| formula | case | method | remark | result |
|---|---|---|---|---|
| 4H-SiC (space group P6₃mc) in which Sb replaces 2.08% of the C atoms (1.0×10²¹ cm⁻³) | neutral impurity under periodic boundary conditions, hexagonal-layer site surrounded by 4 Si, site-symmetry group 3m, cell held at the undoped r2SCAN lattice, without spin-orbit coupling | LAK on r²SCAN geometries | the same calculation in HSE06 missed its lab check; another form is close in energy, and other methods may prefer it | c-axis optical effective mass of the undoped host at the same electron density in the rigid-band approximation 0.625 m0; in-plane (⊥ c) electron optical mass for the rigid-band host at equal carrier concentration 0.387 m0 |
| ZnO (P63mc) with Zr on 1.39% of the Zn sites (5.9×10²⁰ cm⁻³) | periodic array of neutral dopants, at the undoped r2SCAN lattice, no spin-orbit coupling | r2SCAN | the same calculation in HSE06 missed its lab check | c-axis optical effective mass of the undoped host at the same electron density in the rigid-band approximation 0.457 m0; in-plane (⊥ c) electron optical mass for the rigid-band host at equal carrier concentration 0.477 m0 |
| R3m InGaZnO₄ with 11.1% of the Ga atoms replaced by Si (1.4×10²¹ cm⁻³) | crystal with separate Ga and Zn layers, neutral dopants in a periodic supercell, undoped r2SCAN lattice parameters, without SOC | LAK on r²SCAN geometries | the same calculation in HSE06 missed its lab check | c-axis optical effective mass of the undoped host at the same electron density in the rigid-band approximation 0.518 m0; in-plane (⊥ c) electron optical mass for the rigid-band host at equal carrier concentration 0.444 m0 |
| 2H-MoS₂:Nb (P63/mmc, 12.5% Mo-site substitution, [Nb] = 2.3×10²¹ cm⁻³) | bulk layered host at its undoped r2SCAN+rVV10 lattice constants, regularly spaced neutral dopants, without spin-orbit effects | HSE06 on r²SCAN+rVV10 geometries | this method missed its lab check | rigid-band optical effective mass of the undoped host along the c axis at the same hole density 1.16 m0; m*_opt ⊥ c (rigid-band model of the undoped host at the same hole density) 0.786 m0 |
| 4H-SiC (space group P6₃mc) in which As replaces 2.78% of the C atoms (1.3×10²¹ cm⁻³) | neutral impurity under periodic boundary conditions, hexagonal-layer site surrounded by 4 Si, site-symmetry group 3m, cell held at the undoped r2SCAN lattice, without spin-orbit coupling | HSE06 on r²SCAN geometries | this method missed its lab check; another form is close in energy, and other methods may prefer it | c-axis optical effective mass of the undoped host at the same electron density in the rigid-band approximation 0.695 m0; in-plane (⊥ c) electron optical mass for the rigid-band host at equal carrier concentration 0.365 m0 |
| 2H-MoTe₂:Nb (P63/mmc, 12.5% Mo-site substitution, [Nb] = 1.6×10²¹ cm⁻³) | bulk layered host at its undoped r2SCAN+rVV10 lattice constants, regularly spaced neutral dopants, without spin-orbit effects | r²SCAN on r²SCAN+rVV10 geometries | the same calculation in HSE06 missed its lab check | rigid-band optical effective mass of the undoped host along the c axis at the same hole density 2.82 m0; m*_opt ⊥ c (rigid-band model of the undoped host at the same hole density) 1.14 m0 |
| W-doped SnO₂ (P42/mnm, 6.25% of Sn sites substituted, 1.7×10²¹ cm⁻³) | without spin-orbit coupling, periodic arrangement of neutral dopant atoms, undoped bulk r2SCAN cell dimensions | LAK on r²SCAN geometries | the same calculation in HSE06 missed its lab check; dopant states pin the Fermi level, so the carrier count is an estimate | c-axis optical effective mass of the undoped host at the same electron density in the rigid-band approximation 0.310 m0; in-plane (⊥ c) electron optical mass for the rigid-band host at equal carrier concentration 0.377 m0 |
| 4H-SiC (space group P6₃mc) in which Ga replaces 2.78% of the Si atoms (1.3×10²¹ cm⁻³) | neutral impurity under periodic boundary conditions, hexagonal-layer site surrounded by 4 C, site-symmetry group 3m, cell held at the undoped r2SCAN lattice, without spin-orbit coupling | r2SCAN | the same calculation in HSE06 missed its lab check; another form is close in energy, and other methods may prefer it | rigid-band optical effective mass of the undoped host along the c axis at the same hole density 0.988 m0; m*_opt ⊥ c (rigid-band model of the undoped host at the same hole density) 1.11 m0 |
| R3m InGaZnO₄ with 11.1% of the In atoms replaced by Zr (1.4×10²¹ cm⁻³) | crystal with separate Ga and Zn layers, neutral dopants in a periodic supercell, undoped r2SCAN lattice parameters, without SOC | TASK on r²SCAN geometries | the same calculation in HSE06 missed its lab check | c-axis optical effective mass of the undoped host at the same electron density in the rigid-band approximation 0.557 m0; in-plane (⊥ c) electron optical mass for the rigid-band host at equal carrier concentration 0.444 m0 |
| R3m InGaZnO₄ with 11.1% of the Ga atoms replaced by Nb (1.4×10²¹ cm⁻³) | layered Ga/Zn ordering, periodically repeated neutral impurities of C_s symmetry, r2SCAN lattice of the pure host crystal, spin-orbit coupling not included | TASK on r²SCAN geometries | the same calculation in HSE06 missed its lab check; another form is close in energy, and other methods may prefer it | c-axis optical effective mass of the undoped host at the same electron density in the rigid-band approximation 0.557 m0; in-plane (⊥ c) electron optical mass for the rigid-band host at equal carrier concentration 0.444 m0 |
| SnO2 (P42/mnm) with H on 2.08% of the O sites (1.1×10²¹ cm⁻³) | periodic array of neutral dopants, at the undoped r2SCAN lattice, no spin-orbit coupling | TASK on r²SCAN geometries | the same calculation in HSE06 missed its lab check | c-axis optical effective mass of the undoped host at the same electron density in the rigid-band approximation 0.366 m0; in-plane (⊥ c) electron optical mass for the rigid-band host at equal carrier concentration 0.442 m0 |
| InGaZnO4 (R3m) with Zr on 25% of the In sites (3.1×10²¹ cm⁻³) | crystal with Ga and Zn in separate layers, periodic array of neutral dopants, at the undoped r2SCAN lattice, no spin-orbit coupling | r2SCAN | the same calculation in HSE06 missed its lab check | c-axis optical effective mass of the undoped host at the same electron density in the rigid-band approximation 1.01 m0; in-plane (⊥ c) electron optical mass for the rigid-band host at equal carrier concentration 0.561 m0 |
| 2H-WS₂:Nb (P63/mmc, [Nb] = 3.7×10²⁰ cm⁻³, 2% of W sites) | bulk layered host at its undoped r2SCAN+rVV10 lattice constants, regularly spaced neutral dopants, without spin-orbit effects | r²SCAN on r²SCAN+rVV10 geometries | the same calculation in HSE06 missed its lab check | rigid-band optical effective mass of the undoped host along the c axis at the same hole density 0.788 m0; m*_opt ⊥ c (rigid-band model of the undoped host at the same hole density) 0.679 m0 |
| 2H-MoSe₂:Ta (P63/mmc, [Ta] = 3.2×10²⁰ cm⁻³, 2% of Mo sites) | bulk layered host at its undoped r2SCAN+rVV10 lattice constants, regularly spaced neutral dopants, without spin-orbit effects | r²SCAN on r²SCAN+rVV10 geometries | the same calculation in HSE06 missed its lab check | rigid-band optical effective mass of the undoped host along the c axis at the same hole density 1.24 m0; m*_opt ⊥ c (rigid-band model of the undoped host at the same hole density) 0.864 m0 |
| P6_3mc ZnO with a substitutional Zr_Zn concentration of 8.8×10²⁰ cm⁻³ (2.08% of Zn sites) | without spin-orbit coupling, periodic arrangement of neutral dopant atoms, undoped bulk r2SCAN cell dimensions | r2SCAN | the same calculation in HSE06 missed its lab check | c-axis optical effective mass of the undoped host at the same electron density in the rigid-band approximation 0.509 m0; in-plane (⊥ c) electron optical mass for the rigid-band host at equal carrier concentration 0.530 m0 |
| ZnO (P63mc) with Hf on 2.08% of the Zn sites (8.8×10²⁰ cm⁻³) | periodic array of neutral dopants, at the undoped r2SCAN lattice, no spin-orbit coupling | TASK on r²SCAN geometries | the same calculation in HSE06 missed its lab check | c-axis optical effective mass of the undoped host at the same electron density in the rigid-band approximation 0.491 m0; in-plane (⊥ c) electron optical mass for the rigid-band host at equal carrier concentration 0.513 m0 |
| F-doped SnO₂ (P42/mnm, 1.56% of O sites substituted, 8.6×10²⁰ cm⁻³) | without spin-orbit coupling, periodic arrangement of neutral dopant atoms, undoped bulk r2SCAN cell dimensions | LAK on r²SCAN geometries | the same calculation in HSE06 missed its lab check | c-axis optical effective mass of the undoped host at the same electron density in the rigid-band approximation 0.335 m0; in-plane (⊥ c) electron optical mass for the rigid-band host at equal carrier concentration 0.409 m0 |
| P-4m2 Si₃Ge with 1.9×10²⁰ Al atoms/cm³ occupying 1.56% of the Ge positions | chemically ordered alloy, periodic neutral impurities, r2SCAN lattice of the undoped host, spin-orbit coupling neglected | LAK on r²SCAN geometries | the same calculation in HSE06 missed its lab check | rigid-band optical effective mass of the undoped host along the c axis at the same hole density 0.326 m0; m*_opt ⊥ c (rigid-band model of the undoped host at the same hole density) 0.330 m0 |
| R3m InGaZnO₄ with 11.1% of the Zn atoms replaced by Ti (1.4×10²¹ cm⁻³) | crystal with separate Ga and Zn layers, neutral dopants in a periodic supercell, undoped r2SCAN lattice parameters, without SOC | LAK on r²SCAN geometries | the same calculation in HSE06 missed its lab check | c-axis optical effective mass of the undoped host at the same electron density in the rigid-band approximation 0.518 m0; in-plane (⊥ c) electron optical mass for the rigid-band host at equal carrier concentration 0.444 m0 |
| P-4m2 Si₃Ge with 2.5×10²⁰ Te atoms/cm³ occupying 2.08% of the Ge positions | chemically ordered alloy, periodic neutral impurities, r2SCAN lattice of the undoped host, spin-orbit coupling neglected | r2SCAN | the same calculation in HSE06 missed its lab check | c-axis optical effective mass of the undoped host at the same electron density in the rigid-band approximation 0.384 m0; in-plane (⊥ c) electron optical mass for the rigid-band host at equal carrier concentration 0.462 m0 |
| 4H-SiC (space group P6₃mc) in which Sb replaces 6.25% of the Si atoms (3.0×10²¹ cm⁻³) | ordered array of neutral impurities on quasi-cubic (k) sites, 4 nearest-neighbor C, pure host's r2SCAN lattice, local symmetry 3m, spin-orbit coupling neglected | LAK on r²SCAN geometries | the same calculation in HSE06 missed its lab check; another form is close in energy, and other methods may prefer it | c-axis optical effective mass of the undoped host at the same electron density in the rigid-band approximation 1.39 m0; in-plane (⊥ c) electron optical mass for the rigid-band host at equal carrier concentration 0.398 m0 |
| P6_3mc ZnO with a substitutional Nb_Zn concentration of 8.8×10²⁰ cm⁻³ (2.08% of Zn sites) | periodic array of neutral dopants, at the undoped r2SCAN lattice, site symmetry m, no spin-orbit coupling | r2SCAN | the same calculation in HSE06 missed its lab check; another form is close in energy, and other methods may prefer it | c-axis optical effective mass of the undoped host at the same electron density in the rigid-band approximation 0.509 m0; in-plane (⊥ c) electron optical mass for the rigid-band host at equal carrier concentration 0.530 m0 |
| 4H-SiC (space group P6₃mc) in which Sb replaces 2.78% of the C atoms (1.3×10²¹ cm⁻³) | neutral impurity under periodic boundary conditions, hexagonal-layer site surrounded by 4 Si, site-symmetry group 3m, cell held at the undoped r2SCAN lattice, without spin-orbit coupling | r2SCAN | the same calculation in HSE06 missed its lab check; another form is close in energy, and other methods may prefer it | c-axis optical effective mass of the undoped host at the same electron density in the rigid-band approximation 0.694 m0; in-plane (⊥ c) electron optical mass for the rigid-band host at equal carrier concentration 0.376 m0 |
| InGaZnO4 (R3m) with Zr on 6.25% of the In sites (7.7×10²⁰ cm⁻³) | crystal with Ga and Zn in separate layers, periodic array of neutral dopants, at the undoped r2SCAN lattice, no spin-orbit coupling | r2SCAN | the same calculation in HSE06 missed its lab check | c-axis optical effective mass of the undoped host at the same electron density in the rigid-band approximation 0.395 m0; in-plane (⊥ c) electron optical mass for the rigid-band host at equal carrier concentration 0.389 m0 |
| 4H-SiC (space group P6₃mc) in which B replaces 2.08% of the C atoms (1.0×10²¹ cm⁻³) | ordered array of neutral impurities on quasi-cubic (k) sites, 4 nearest-neighbor Si, pure host's r2SCAN lattice, local symmetry 3m, spin-orbit coupling neglected | LAK on r²SCAN geometries | the same calculation in HSE06 missed its lab check; another form is close in energy, and other methods may prefer it | rigid-band optical effective mass of the undoped host along the c axis at the same hole density 0.988 m0; m*_opt ⊥ c (rigid-band model of the undoped host at the same hole density) 1.11 m0 |
| 2H-MoSe₂:Nb (P63/mmc, [Nb] = 3.2×10²⁰ cm⁻³, 2% of Mo sites) | bulk layered host at its undoped r2SCAN+rVV10 lattice constants, regularly spaced neutral dopants, without spin-orbit effects | LAK on r²SCAN+rVV10 geometries | the same calculation in HSE06 missed its lab check | rigid-band optical effective mass of the undoped host along the c axis at the same hole density 1.14 m0; m*_opt ⊥ c (rigid-band model of the undoped host at the same hole density) 0.869 m0 |
| Cl-doped SnO₂ (P42/mnm, 1.56% of O sites substituted, 8.6×10²⁰ cm⁻³) | periodically repeated neutral impurities of C_2v symmetry, r2SCAN lattice of the pure host, spin-orbit coupling not included | LAK on r²SCAN geometries | the same calculation in HSE06 missed its lab check; another form is close in energy, and other methods may prefer it | c-axis optical effective mass of the undoped host at the same electron density in the rigid-band approximation 0.335 m0; in-plane (⊥ c) electron optical mass for the rigid-band host at equal carrier concentration 0.409 m0 |
| R3m InGaZnO₄ with 11.1% of the Zn atoms replaced by Al (1.4×10²¹ cm⁻³) | crystal with separate Ga and Zn layers, neutral dopants in a periodic supercell, undoped r2SCAN lattice parameters, without SOC | HSE06 on r²SCAN geometries | this method missed its lab check | c-axis optical effective mass of the undoped host at the same electron density in the rigid-band approximation 0.534 m0; in-plane (⊥ c) electron optical mass for the rigid-band host at equal carrier concentration 0.424 m0 |
| P-4m2 Si₃Ge with 7.5×10²⁰ B atoms/cm³ occupying 6.25% of the Ge positions | chemically ordered alloy, periodic neutral impurities, r2SCAN lattice of the undoped host, spin-orbit coupling neglected | LAK on r²SCAN geometries | the same calculation in HSE06 missed its lab check | rigid-band optical effective mass of the undoped host along the c axis at the same hole density 0.359 m0; m*_opt ⊥ c (rigid-band model of the undoped host at the same hole density) 0.358 m0 |
| 2H-WS₂:Ta (P63/mmc, [Ta] = 7.7×10²⁰ cm⁻³, 4.17% of W sites) | bulk layered host at its undoped r2SCAN+rVV10 lattice constants, regularly spaced neutral dopants, without spin-orbit effects | r²SCAN on r²SCAN+rVV10 geometries | the same calculation in HSE06 missed its lab check | rigid-band optical effective mass of the undoped host along the c axis at the same hole density 0.957 m0; m*_opt ⊥ c (rigid-band model of the undoped host at the same hole density) 0.728 m0 |
| 4H-SiC (P63mc) with P on 0.781% of the Si sites (3.8×10²⁰ cm⁻³) | periodic array of neutral dopants, site beside 4 C (quasi-cubic), at the undoped r2SCAN lattice, site symmetry 3m, no spin-orbit coupling | LAK on r²SCAN geometries | the same calculation in HSE06 missed its lab check; another form is close in energy, and other methods may prefer it | c-axis optical effective mass of the undoped host at the same electron density in the rigid-band approximation 0.460 m0; in-plane (⊥ c) electron optical mass for the rigid-band host at equal carrier concentration 0.405 m0 |
| R3m InGaZnO₄ with 25% of the Zn atoms replaced by Sc (3.1×10²¹ cm⁻³) | crystal with separate Ga and Zn layers, neutral dopants in a periodic supercell, undoped r2SCAN lattice parameters, without SOC | HSE06 on r²SCAN geometries | this method missed its lab check | c-axis optical effective mass of the undoped host at the same electron density in the rigid-band approximation 1.05 m0; in-plane (⊥ c) electron optical mass for the rigid-band host at equal carrier concentration 0.532 m0 |